Calculated properties

* (001)-oriented B4 Li1 Mo4 surface (space group P-4m2): r2SCAN+rVV10 surface energy 0.50 J/m^2